compound  space group  case  functional  workfunction [eV]
MnS2  R-3m  sheet, 2 layers  rVV10  5.89